crystal  space group  theory  net spin moment [Bohr magnetons per atom]
tetragonal Mn2Ba5SbO10  I4/mmm  PBE+U  0.4
orthorhombic Ni6PtFe  Cmcm  rVV10  0.8